Calculated properties

r²SCAN on r²SCAN+rVV10 geometries predicts that anatase TiO$_{2}$ (101) (bulk I41/amd, free-standing slab, 4 cation layers) ((2×1) surface cell of 39 Å², 4 H$_{2}$O adsorbed per side) (remark: not checked against measurements; these methods wrongly put other TiO2 phases below rutile) has a formation energy from bulk rutile (P42/mnm) and free H$_{2}$O molecules at 0 K of -250.6 meV per cation and a bulk transformation energy from rutile (P42/mnm) to the polymorph from which the slab was cut of -42.5 meV per cation.